Calculated properties

HgZn2Te3 (Cc) | DFT-r2SCAN | average electron effective mass 0.07 mₑ
ZnInGaSe3Te (P1), +1.2% uniaxial strain along [100] | DFT-r2SCAN | average electron effective mass 0.16 mₑ
Tl2GeSe3 (P-1), +0.75% biaxial strain in the (001) plane | DFT-r2SCAN (remark: doubtful) | average electron effective mass 0.46 mₑ
tetragonal Na2CsAsO4 (I-42m, #121) | DFT-r2SCAN | average electron effective mass 0.43 mₑ
cubic Sr4SO3 (P-43m, #215) | DFT-PBEsol | average electron effective mass 0.40 mₑ
orthorhombic HgSrGeSe4 (Ama2, #40) | DFT-PBEsol | average electron effective mass 0.45 mₑ
cubic lithium lead bromide (LiPbBr3) (Pm-3m, #221) | DFT-HSE06 | average electron effective mass 0.59 mₑ
orthorhombic gold cadmium tin sulfide (Au2CdSnS4) (Pmn2_1, #31) | DFT-r2SCAN | average electron effective mass 0.45 mₑ
orthorhombic scandium aluminum nitride (ScAl4N5) (Immm, #71), -3.6% biaxial strain in the (001) plane | DFT-PBEsol | average electron effective mass 0.45 mₑ
triclinic copper platinum fluoride (CuPtF6) (P-1, #2) | DFT-r2SCAN (remark: doubtful) | average electron effective mass 5.00 mₑ
triclinic C3Cl6 (P-1, #2) | rVV10 | average electron effective mass 2.02 mₑ
cotunnite HfO2 (Pnma), -3% biaxial strain in the (001) plane | GLLB-SC | average electron effective mass 0.86 mₑ
rhombohedral Al4ZnSb4S (R3m, #160) | DFT-PBEsol | average electron effective mass 0.13 mₑ
monoclinic cesium aluminum sulfide (CsAlS2) (C2/c, #15), -0.75% uniaxial strain along [010] | DFT-r2SCAN | average electron effective mass 0.34 mₑ
tetragonal potassium lithium scandium bromide (K2LiScBr6) (P4/mbm, #127) | DFT-r2SCAN | average electron effective mass 1.08 mₑ
monoclinic Ba6SSe3Te2 (C2/m, #12) | DFT-PBEsol (remark: doubtful) | average electron effective mass 0.38 mₑ
AgGa2PSe2 (I-4m2) | DFT-PBEsol (remark: doubtful: the gap is so narrow that the bands may be inverted) | average electron effective mass 0.04 mₑ
tetragonal Na3PO4 (I-42m, #121) | DFT-r2SCAN | average electron effective mass 0.51 mₑ
trigonal scandium zinc oxide (Sc2Zn2O5) (P-3m1, #164) | DFT (LDA) | average electron effective mass 0.47 mₑ
rhombohedral barium palladium chloride (BaPdCl6) (R-3m, #166) | HLE17 (remark: doubtful) | average electron effective mass 0.53 mₑ
monoclinic Ga5InP2As4 (Pm, #6) | DFT-r2SCAN | average electron effective mass 0.07 mₑ
tetragonal hafnium nickel aluminum arsenide (Hf2Ni2AlAs) (I-42d, #122) | DFT-r2SCAN (remark: doubtful: the result may have an error that comes from the set-up or the analysis) | average electron effective mass 0.64 mₑ
Ca3SnF2 (Cmcm), at 2 GPa | DFT-HSE06 (remark: doubtful) | average electron effective mass 0.55 mₑ
rhombohedral nickel silver manganese oxide (NiAg2Mn2O6) (R3, #146), at 6 GPa | DFT-PBEsol | average electron effective mass 1.39 mₑ